DFT results

According to PBEsol ΔSCF on r2SCAN+rVV10 geometries, a Co atom (in C8H17CoN2; bonded to 2 N, and to 2 O of the surface) of the adsorbed product of the step O-H* + Co(iPr-amd)2 → O-Co(iPr-amd)* + HiPr-amd (iPr-amd = N,N'-diisopropylacetamidinato) on silanol-terminated SiO<sub>2</sub> (α-cristobalite, (101) face) with 4.9 single ≡Si–OH sites per nm² (coverage 0.61 per nm²) (remark: not checked against measurements; the product may have lower forms; less sure, as electrons probably drifted into a level that the hole pulls down; about the mean of a spin-split line; functionals disagree widely; less sure for a transition metal in a compound) has a ΔE<sub>B</sub>(Co 2p3/2) w.r.t. Co bonded to 7 C in gas-phase CpCo(CO)2 of -0.81 eV.